Simulation summary

[B3LYP-D4/C-PCM] the first intermediate in the aqueous oxidation of the Ga-P bond of Ga(OH)2(H2O)-PH2 (a cluster model of GaP) by H2O2 with H3O⁺, 3 further explicit waters, etchant at 1 mol/L, its parts already together, multistep oxidation; at this point: with the bond whole and no new group other than water on the metal: length of the Ga–P bond to the leaving group = 2.429 Å